Simulation summary

A (101) slab of Ru5 Sc1 V4 in No. 123 (11.8 Å thick film) was studied in DFT (PBEsol), where its workfunction equals 4.1 eV.
Within DFT (PBEsol), the (100) surface of NbZnGa in P4/nmm (5.5 Å film) is found to have a workfunction of 4.5 eV.
The (110) surface of HfFe2Ge in Fm-3m (8.4 Å film) was studied in r2SCAN meta-GGA (remark: doubtful), where its workfunction equals 4.0 eV.
Within DFT (PBEsol), a (100) slab of As1 Nb3 P2 in No. 43 (4.8 Å thick film) is found to have a workfunction of 4.6 eV.